First-principles data

LuBr$_3$ (lutetium bromide) in P6$_3$/mmc was studied in r²SCAN+rVV10, where its formation energy from the elements equals -1.9 eV atom⁻¹.

Rb2SeI2Cl4 in I4/m was studied in r²SCAN+rVV10, where its formation energy from the elements equals -1.2 eV atom⁻¹.

Within r²SCAN, La$_4$O$_5$Se in P-3m1 is found to have a formation energy from the elements of -3.5 eV atom⁻¹.

antifluorite rubidium telluride was studied in r²SCAN+rVV10, where its formation energy from the elements equals -1.2 eV atom⁻¹.